DFT results

compound & space group & theory & 450 nm reflectance [%] & 550 nm reflectance [%] & 633 nm reflectance [%] & 650 nm reflectance [%] \\
\hline
CoScSi3 & Cmmm & r²SCAN & 46 & 46 & 44 & 44 \\
CuHoPb & P63mc & r²SCAN & 50 & 57 & 59 & 59 \\
Pd2PtSn4 & R-3m & r²SCAN & 62 & 60 & 57 & 57 \\
C2Mn2Zr & P-3m1 & r²SCAN & 47 & 48 & 52 & 53 \\
CrW3 & Fm-3m & r²SCAN & 59 & 56 & 54 & 54 \\
C2CuTh2 & I4/mmm & r²SCAN & 39 & 40 & 41 & 41 \\
iron monoboride & Cmcm & r²SCAN & 46 & 46 & 50 & 51 \\
Sc4BSeS2 & I-4m2 & r²SCAN & 32 & 32 & 33 & 34 \\
Al4La2Pt3Ru & P-4m2 & r²SCAN & 52 & 55 & 57 & 57 \\
HfSb2Zr2 & P4/mbm & r²SCAN & 46 & 47 & 52 & 52 \\
Ba2MnScO6 & Fm-3m & r2SCAN+U & 19 & 14 & 13 & 12 \\
Ga3Sc2Zr & Cmmm & r²SCAN & 53 & 58 & 59 & 59 \\